First-principles data

In experiments on unstrained RhC6N6H3 (trigonal, P-31m), a = 6.56, c = 5.89 Å. With HSE, we obtain for RhC₆N₆H₃ (space group P-31m, trigonal) (biaxially strained by -2.4% in the (0001) plane) a lattice parameter a of 6.552 Å, a lattice parameter c of 5.819 Å, a crystal density of 2.011 g/cm³, a mean distance to the closest neighbouring atom of 1.223 Å, a distance from carbon to the closest atom in its first coordination shell of 1.148 Å and a d_max from C to its first coordination shell of 1.148 Å.
With PET-OMat-S (machine-learned potential), we obtain for LaPt₅As (space group P4/mmm, tetragonal) a C44 of 27.78 GPa, a Poisson's ratio νH in the Hill approximation of 0.391, a longitudinal acoustic velocity (polycrystalline average) of 3.583 km s⁻¹, a polycrystalline shear wave velocity of 1.513 km s⁻¹ and a Debye temperature ΘD from the average sound velocity of 193.4 K.